Simulation summary

1. triclinic Sr₂ZnPBi (P1̄, #2), Sb_{Bi} center, substituted fraction x = 1/6: r2SCAN lattice constant a 4.488 Å, lattice constant b 7.639 Å, lattice constant c 9.445 Å, mean distance from the doped site to its 2 nearest neighbours 2.662 Å, change in volume per atom -0.525 %
2. hexagonal Pd₂Sn₃ (P6₃/mmc, #194), (0001) facet, film thickness 13.0 Å: LDA surface energy 0.99 J/m2
3. monoclinic Ru₄NiAl₂Ge₃ (Cm, #8): PET-OMat-S (machine-learned potential) volume 13.5 Å³/atom
4. tetragonal BaTiNiAs₂ (I4̄m2, #119), (100) facet, film thickness 12.0 Å: PET-OMat-S (machine-learned potential) surface energy 0.99 J/m2
5. trigonal Ba₂Rh (P3̄m1, #164), (112̄0) facet, film thickness 11.1 Å: HSE06 calculated band gap 0.00 eV
6. monoclinic Sn₂S₂SeTe (Pm, #6): r2SCAN+D3(BJ) (remark: doubtful: the gap is so narrow that the bands may be crossed or inverted) calculated band gap 0.14 eV
7. cubic BaCuAs (P2₁3, #198), neutral Baᵢ center, 24-atom supercell, elemental reference states: PBEsol formation energy 3.64 eV
8. rhombohedral Ca₄RhAu₃ (R3̄m, #166): r2SCAN formation energy -0.70 eV/atom
9. tetragonal NaAg₂AsO₄ (I4̄2m, #121), (100) facet, film thickness 9.9 Å: r2SCAN electron affinity 4.75 eV
10. antiperovskite tetracobalt nitride, P_{N} center, substituted fraction x = 1/8: PBEsol+DMFT largest lasting moment of a d shell in the paramagnet 1.753 μB, largest instantaneous moment of a d shell 1.932 μB
11. cubic Na₃CaYS₄ (P4̄3m, #215): PET-OMAD-S (machine-learned potential) volume 26.7 Å³/atom
12. triclinic Mo₂RuTe₄ (P1̄, #2): PBEsol volume 24.4 Å³/atom
13. orthorhombic ZrTi₂Ir (Ama2, #40): HSE06 density of states within about 0.4 eV of the Fermi level 0.949 states/eV per atom
14. rhombohedral NaLiSn₂Br₆ (R3, #146), neutral Li_{Sn} center (site 1 of 2), 30-atom supercell, elemental reference states: mBEEF (remark: doubtful: it includes the strain energy of another functional's geometry) formation energy -1.23 eV
15. tetragonal Rb₂NiF₅ (P4/mmm, #123): MS1 largest spin moment on one atom 0.917 μB
16. tetragonal Zr₂N₂O (I4/mmm, #139), (101) facet, film thickness 11.3 Å: HSE06 mean distance to the nearest neighbour 2.015 Å, distance between the film's outermost nuclei 9.329 Å, shortest distance between two atoms 1.953 Å
17. Ti₂Co₇, (001)-cut slab, around 12 Å in thickness: vdW-DF-C09 density of states within about 0.2 eV of the Fermi level 1.340 states/eV per atom, spin polarisation near the Fermi level -44.26 %, largest spin moment on one atom 1.473 μB
18. monoclinic Zr₄PdPt₃Ge₄ (Pm, #6): WC density of states within about 0.4 eV of the Fermi level 0.301 states/eV per atom
19. cubic La₄Sn₃ (I4̄3d, #220): BEEF-vdW density of states within about 0.4 eV of the Fermi level 0.711 states/eV per atom
20. trigonal Sc₂ZrCo₃ (P3̄m1, #164): r2SCAN lattice constant a 4.470 Å, lattice constant c 10.95 Å
21. tetragonal LaNb₂Al₄ (I4/mmm, #139): SG4 density of states within about 0.2 eV of the Fermi level 0.844 states/eV per atom
22. orthorhombic YRuRh₂C (Cmmm, #65): SG4 density of states within about 0.4 eV of the Fermi level 0.551 states/eV per atom
23. WSnS₄, Cr_{Sn} center in a sheet, substituted fraction x = 1/6: PBEsol substitution energy -1.42 eV
24. trigonal MgPbSnSe₃ (P3m1, #156), (112̄0) facet, film thickness 6.2 Å: PBEsol surface energy 0.54 J/m2
25. rhombohedral MnPt₃O₈ (R3̄m, #166): optB88-vdW (remark: not the ground state) calculated band gap 0.79 eV
26. monoclinic In₄GaAl₃P₈ (Pm, #6), Ge_{Al} center (site 3 of 3), substituted fraction x = 1/6: HSE06 (remark: doubtful) calculated widest gap near the Fermi level 0.387 eV, net spin moment of the cell 0.500 μB, largest spin moment on one atom 0.045 μB
27. rhombohedral ordered Ba₂Si₀.₅Ge₀.₅ (R3̄m, #166), (112̄0) facet, film thickness 13.9 Å: r2SCAN work function 2.36 eV
28. orthorhombic Fe₂Ir (Cmcm, #63), (001) facet, film thickness 4.0 Å: PBEsol+DMFT (remark: not the ground state) largest lasting moment of a d shell in the paramagnet 2.238 μB, largest instantaneous moment of a d shell 2.639 μB
29. cubic Li₂PdSb (F4̄3m, #216), neutral Pd_{Li} center (next to 4 Li and 4 Pd), 32-atom supercell, elemental reference states: HSE06 (remark: doubtful: it includes the strain energy of another functional's geometry) formation energy 0.70 eV
30. orthorhombic La₄Ni₃Sb₈ (Fmm2, #42): HSE06 density of states within about 0.4 eV of the Fermi level 0.390 states/eV per atom
31. BiAsSe₃, free-standing 2D crystal: PBEsol (remark: doubtful) ionization potential 5.72 eV
32. monoclinic Cd₂Si₂PAs₃ (C2, #5): CAM-B3LYP calculated widest gap near the Fermi level 4.230 eV, calculated gap between filled and empty levels 4.230 eV